{"formula": "calcium strontium titanium oxide CaSrTi2O6", "sg": "Pmm2, #25", "case": "+0.75% [100] uniaxial strain", "xc": "PBE+U", "calculated energy gap [eV]": 2.5}